Crystal & Space group & System & Functional & Ionization energy [eV] \\
\hline
Gd$_{3}$BiO$_{7}$(102) & No. 2 & 3 O termination above 3 O and O, from the bulk band edges & hybrid DFT (HSE06) & 7.24 \\
NaCrSi$_{2}$O$_{6}$(110) & No. 15 & O termination above CrO, from the bulk band edges & r2SCAN+U & 6.65 \\